Sc2S3 (space group Fddd), +2.4% biaxial strain in the (001) plane, other dimensions held
functional: HSE06
remark: doubtful
effective mass of electrons: 0.51 m0